First-principles data

Formula  Space group  System  Method  V/N [Å³/atom]
WMo₆C₇  P6̄m2  -  rev-vdW-DF2  10
BaHgPb  C2/m  under biaxial strain of +1.5% in the (001) plane  SevenNet-0 (machine-learned potential)  35
ordered ScIn₀.₅Al₀.₅O₃  R3  R3 site ordering, fraction of unlike pairs = 100%  MACE-MPA-0+D3(BJ) (machine-learned potential)  11
Al₃Ta₃N₈  Pm  -  DFT-PBEsol  13